First-principles data

compound & space group & case & theory & remark & result \\
\hline
Ni2PdCo & C2/m & - & DFT-PBE & - & magnetic moment 0.9 μ_B/atom \\
AlGaN2(010) surface & Cm & thickness t = 6.3 Å & PBE0@PBE & - & ionization potential 7.1 eV \\
Sr2ZrSnO6 & I4/m & - & DFT-PBEsol & - & atomic volume 14 Å3/atom \\
CaB6(110) surface & Pm-3m & thickness t = 5.9 Å & DFT-PBEsol & doubtful: it includes the strain energy of another functional's geometry & specific surface energy 3.0 J/m^2 \\
Fe & Fm-3m & (001) surface, 3.4 Å film & DFT (LDA) & - & density of states within about 0.2 eV of the Fermi energy 0.976 states/eV per atom; spin polarisation in the vicinity of the Fermi level -43.05 %; maximum local spin moment 2.513 μ_B \\
PdTe2(001) surface & Pa-3 & thickness t = 6.8 Å & DFT-PBEsol & - & calculated minimum direct band gap 0.432 eV \\
ZnScInO4(11-20) surface & R3m & thickness t = 8.5 Å & DFT-r2SCAN & - & electron affinity 3.2 eV \\
Sn2CuAu(11-20) surface & P-3m1 & thickness t = 8.5 Å & optB86b-vdW & doubtful: it includes the strain energy of another functional's geometry & specific surface energy 0.9 J/m^2 \\
chalcopyrite SnBeAs2 & I-42d & Ge_Sn center, substitution level 1/8 & DFT-PBEsol & - & substitutional energy 0.1 eV \\
ilmenite-type TiZnO3(0001) surface & R-3 & thickness t = 4.6 Å & PET-OMat-S (machine-learned potential) & - & specific surface energy 0.5 J/m^2 \\
Ti2NiMn3O8 & R-3m & - & rigid-ion Morse (force field) & not the ground state & K0 141 GPa \\
ZnSiN2 & Cm & Au substituting for Zn, under +3% of biaxial strain in the (11-20) plane (on the ordered crystal's own axes), 12.5% Au & DFT-PBE & - & a 5.482 Å; cell parameter along the b axis 3.013 Å; unit-cell edge length c 5.429 Å; ⟨dNN⟩ (dopant site, 4-fold coordination) 2.206 Å; relative variation of the volume per atom -0.401 % \\
A15 CoV3 & - & Ni_Co center, substitution level 1/8 & DFT-PBEsol & - & a 4.590 Å; ⟨dNN⟩ (dopant site, 12-fold coordination) 2.578 Å; relative variation of the volume per atom 0.225 % \\
Al2AsP & P-4m2 & - & DFT-PBE & - & calculated widest DOS gap near the Fermi level EF 1.265 eV; calculated electronic gap between occupied and empty levels 1.265 eV \\
Al2PtCo(010) surface & Pmc21 & thickness t = 5.2 Å & DFT-PBEsol & - & average nearest-neighbor distance ⟨dNN⟩ 2.408 Å; z_max − z_min of the slab's atomic positions 4.035 Å; smallest interatomic separation 2.384 Å \\
ZrHfCaBaO6 & I-4 & - & DFT-r2SCAN & - & atomic volume 14 Å3/atom \\